* ScLu<sub>2</sub>Li<sub>3</sub>Se<sub>6</sub> (P-31m, #162): MACE-MPA-0 (machine-learned potential) elastic stiffness c44 14.51 GPa, Poisson's ratio from the Hill-averaged bulk and shear moduli 0.255, polycrystalline P-wave velocity 3.697 km/s, transverse acoustic velocity v<sub>T</sub> in polycrystalline form 2.121 km/s, θ<sub>D</sub> from elastic constants 250.3 K
* Mo<sub>7</sub>Ta (P4/mmm, #123): PET-OMat-S (machine-learned potential) V/N 16.1 Å3/atom
* CsBaAs (P4/nmm): PBEsol bulk modulus B<sub>0</sub> 18 GPa
* IrPtBaGe<sub>2</sub> (I-4m2, #119): r2SCAN unit cell dimension a 4.097 Å, c lattice constant 13.11 Å, mass per unit volume 10.11 g/cc, average nearest-neighbor distance ⟨d<sub>NN</sub>⟩ 2.672 Å
* Ni<sub>4</sub>Pt<sub>4</sub>Sr<sub>3</sub>Ba (Pmm2, #25): vdW-DF2 V/N 21.0 Å3/atom
* AsTaO<sub>4</sub> (I4<sub>1</sub>/a, #88): r2SCAN V/N 11.2 Å3/atom
* AlIr<sub>2</sub>HfY (I-4m2, #119): MACE-MPA-0 (machine-learned potential) G<sub>VRH</sub> 28.92 GPa, VRH-averaged elastic modulus E 80.87 GPa, elastic stiffness c11 149.8 GPa, elastic stiffness c12 113.8 GPa, elastic stiffness c13 117.8 GPa, elastic stiffness c33 217.1 GPa
* AgLaO (P4/nmm, #129): r2SCAN unit cell dimension a 4.041 Å, c lattice constant 7.852 Å, mass per unit volume 6.805 g/cc, average nearest-neighbor distance ⟨d<sub>NN</sub>⟩ 2.587 Å